Calculations on NaI₂O₄F₃ (space group C2/m) with r²SCAN (remark: without LO-TO splitting) yield a highest phonon wavenumber at q = 0 (without LO–TO splitting) of 858 1/cm.